DFT results

DFT (PBEsol) run on Ta2W3Ge5Si5 (Cm), neutral silicon vacancy (next to 1 Ge, 4 Si, 4 Ta and 1 W), 45-site supercell finished: mean radial shift ⟨Δr⟩ of the defect's first neighbours (negative if inward) = 0.002 Å, max. displacement of host atoms = 0.088 Å